Simulation summary

We ran GGA-PBEsol on InCrBF6 [P1] (remark: doubtful) and found that its lattice constant b is 5.700 Å and its c lattice constant is 5.762 Å.

We ran HSE06 on BaO3 [#41] and found that its lattice constant b is 7.060 Å, its c lattice constant is 6.379 Å, its mass density is 4.534 g/cm3, its mean NN distance is 1.746 Å and its mean nearest-neighbour distance of O is 1.434 Å.